First-principles data

At the HSE06 level, tetragonal WMnAl [I4mm] shows a minimum optical phonon frequency ω_min at the Γ point (imaginary modes negative) of 213.6 cm-1.

According to HSE06, tetragonal LaRuZnB2 [I-4m2] has a near-Fermi-level density of states (DOS, window half-width ≈ 0.2 eV) of 0.514 states/eV per atom, a Voigt–Reuss–Hill shear modulus of 69.84 GPa, an E_VRH of 175.8 GPa, a c11 of 235.8 GPa, a c12 of 90.42 GPa and a c13 of 70.78 GPa.

According to r2SCAN, monoclinic CsNaCdO2 [C2/m] has a minimum optical phonon frequency ω_min at the Γ point (imaginary modes negative) of 30.69 cm-1.

According to PBEsol, ZrRh2 [P63/mmc] has an enthalpy of formation of -0.72 eV/atom.

At the MEAM (force field) level, orthorhombic MoPt [Pmma] ([010], [001] shear strain component = +3.6%) shows a ΔE vs. the undeformed cell of 3.058 meV per atom and a stress in shear of 1.823 GPa.

At the PBEsol level, tetragonal Rb5KSOTe [P4mm] (remark: doubtful) shows a total (electronic + ionic) dielectric constant of 10.7.

At the PBEsol level, orthorhombic MnFeCo2Ni8 [Fmm2] shows a magnetization M of 1.12 μB per atom.

At the PET-OMat-S+D3(BJ) (machine-learned potential) level, rhombohedral Na2LiRhCl6 [R3] shows a volume of 22.6 Å^3/atom.

At the r2SCAN level, orthorhombic HfSc3Ir2 [Fmm2] shows a volume of 20.1 Å^3/atom.

At the r2SCAN level, rhombohedral Cs3TlF4 [R3m] (+2% (0001) biaxial strain, out-of-plane dimension fixed) shows a calculated smallest direct gap of 5.111 eV.

At the HSE06 level, monoclinic ordered Na0.5Cs0.5LaTe2 [P2/m] (same cell size and shape as NaLa2TlTe4) shows an average nearest-neighbor distance of 3.241 Å and a ⟨dNN⟩ (Cs site, 6-fold coordination) of 3.510 Å.

At the HSE12 level, orthorhombic ordered WIn0.5Ga0.5O4 [Imm2] shows a volume of 11.2 Å^3/atom.

According to r2SCAN, TaNi6Cu [P-6m2] has a ρ of 10.90 g/cm³, an average nearest-neighbor distance of 2.484 Å, a cell parameter a of 5.082 Å, a unit-cell edge length c of 4.065 Å and a ⟨dNN⟩ (Cu site, 12-fold coordination) of 2.523 Å.

According to HISS, rhombohedral ordered Cd0.75Zn0.25Se0.25Te0.75 [R3m] has a minimum optical phonon frequency ω_min at the Γ point (imaginary modes negative) of 27.51 cm-1.

According to rVV10, tetragonal ZnAt2 [P4_2/nmc] has an enthalpy of formation of -0.58 eV/atom.

At the PET-OMat-S (machine-learned potential) level, orthorhombic YCoIn2 [Cmcm] shows a Voigt–Reuss–Hill shear modulus of 26.91 GPa, an E_VRH of 72.40 GPa, a maximum phonon frequency at Γ (simulation cell) of 194.3 cm-1, a Poisson's ratio (Hill) of 0.345, a polycrystalline P-wave velocity of 3.899 km/s and a transverse sound velocity vt of the polycrystalline aggregate of 1.896 km/s.